| formula | space group | case | method | remark | formation energy [eV] |
|---|---|---|---|---|---|
| Sn2Si4C5Ge | P2 | Va(C)[0] center (site 2 of 3), 48-atom cell, chemical potentials of the pure elements | HSE06 | doubtful: it includes the strain energy of another functional's geometry | 1.4 |